First-principles data

| Compound | System | Functional | Remark | Result |
|---|---|---|---|---|
| hydroxylated monoclinic HfO2(-111), with 2.3 terminal OH and 2.3 bridging OH per nm² | N atom (in C9H24HfN3; bonded to 2 C and Hf, and to Hf of the surface; one of 2 alike) of the adsorbed product of the step O-H* + Hf(NEtMe)4 → O-Hf(NEtMe)3* + HNEtMe, coverage 0.76 per nm² | HSE06 ΔSCF on r2SCAN+rVV10 geometries | not checked against measurements; the product may have lower forms | N 1s BE shift with respect to N attached to 2 C and one Hf in gas-phase tetrakis(ethylmethylamino)hafnium 0.26 eV |
| HCHO* → HCO* + H* on Ir(111) precovered with 3.9 CH/nm² | 1.03 nm² cell | rev-vdW-DF2 | the saddle is mainly another motion than the bond's breaking | d(C–H) at the transition state for the bond being cleaved 1.16 Å; magnitude of the TS imaginary frequency with the slab atoms held fixed 124 cm^-1; net atomic Bader charges summed over the adsorbate in the transition state -0.42 e; ZPE correction to the forward barrier -0.06 eV |
| InGaZnO4 in the amorphous state | Ga atom (bonded to 4 O; 2.61 Å from the defect) at interstitial H (charge -1; as H on metal; nearest metals In at 1.9 Å, In at 2.2 Å, Ga at 2.6 Å, Ga at 2.6 Å and Zn at 2.8 Å) | r2SCAN meta-GGA | not checked against measurements; a learned potential made the glass; usually not the lowest form at this charge; without the cell's charged background, about 0.2 eV higher per unit of positive charge; with the core hole its sign may differ | Ga 1s BE shift (initial state only) vs. mean Ga BE of the defect-free film 0.37 eV; initial-state Ga 1s core-level binding energy shift relative to the same atom in the defect-free structure 0.06 eV |
| fluorinated wurtzite ZnO(0001), with 5.6 bridging F per nm² | etch step *ZnF2 + *O + HF(g) + H2O(g) → *ZnF2-F + *O-H + H2O(g) (HF splitting its H-F bond over ZnF2 and O, with H2O as the proton's relay), 1.08 nm² cell | ωB97M-V//r2SCAN+rVV10 | not checked against measurements; a higher saddle may lie on the way; the barrier may be largely the molecule's release from another site; the polar slab has an unscreened field | activation energy from the adsorbed state 1.33 eV; ETS relative to the separated reactants -0.65 eV |